Computed values

## SnGe (F-43m), (110) surface, 8.8 Å film, hydrogen-capped
GGA-PBEsol results
remark: doubtful: it includes the strain energy of another functional's geometry
E_surf with the bulk solid and H2 molecules as reference states: 0.321 J/m^2

## AuBr (gold(I) bromide) (P42/ncm, tetragonal), 2D sheet, 3 layers
PBE+D3(BJ) results
⟨d_NN⟩: 2.495 angstrom
vertical distance between the top and bottom atoms: 16.50 angstrom
mean spacing of neighbouring layers: 6.226 angstrom

## In2SiGeO7 (Cm, monoclinic)
MACE-MPA-0 (machine-learned potential) results
cell volume per atom: 12.9 Å³ per atom

## 3R-niobium disulfide, 2D sheet, 3 layers
DFT-LDA results
density of electronic states g(E) within roughly 0.2 eV on either side of the Fermi level: 0.846 states/eV per atom

## Al3As2Sb (P3m1, trigonal), neutral As vacancy (VAs) (site 1 of 4), 36-atom cell, from the pure elements
PET-OMat-S (machine-learned potential) results
formation energy: 3.83 eV

## (001)-oriented NaMgAs surface (P4/nmm, tetragonal), 14.4 Å film
GGA-PBE results
CBM depth below vacuum: 2.01 eV

## GaAl5 (C2/m, monoclinic)
r2SCAN meta-GGA results
remark: doubtful: it includes the strain energy of another functional's geometry
enthalpy of formation: 0.03 eV per atom

## (10-10)-oriented wurtzite gallium nitride surface (P63mc, hexagonal), 11.0 Å film
PBE0@PBE results
calculated minimum vertical band gap: 3.560 eV
experimental value: bulk GaN (wurtzite, P63mc): band gap = 3.4 eV (at Γ)

## (11-20)-oriented ordered Mg0.5Cd0.5Se surface (R3m, rhombohedral), 8.5 Å film
WC results
CBM depth below vacuum: 4.06 eV

## NbWGe2Si2 (C2/m, monoclinic)
rVV10 results
density of electronic states g(E) within roughly 0.2 eV on either side of the Fermi level: 0.259 states/eV per atom

## ordered MgS0.5Te0.5 (P3m1, trigonal), neutral Mg interstitial (Mg(i)), 32-atom cell
AM05 results
remark: doubtful
total spin moment m_s of the cell: 0.225 μB
largest atomic spin magnetic moment: 0.028 μB

## SnSiO4 (I41/amd), (110) surface, 9.3 Å film
rigid-ion Morse (force field) results
surface energy σ: 2.13 J/m^2

## Li4OI2 (I4/mmm)
HSE06@PBE results
calculated E_g: 5.33 eV

## (10-10)-oriented 2H-aluminum phosphide surface, 10.0 Å film
GGA-PBEsol results
calculated minimum vertical band gap: 1.837 eV
experimental value: bulk AlP (F-43m): smallest direct gap = 3.62 eV

## CaCu5-type LaNi5 (P6/mmm)
DFT-LDA results
density of electronic states g(E) within roughly 0.4 eV on either side of the Fermi level: 1.105 states/eV per atom
near-E_F spin polarization: -20.89 %
largest atomic spin magnetic moment: 0.263 μB

## (100)-oriented ordered GaAs0.4Sb0.6 surface (Imm2, orthorhombic), 6.3 Å film
HSEsol results
calculated E_g: 0.63 eV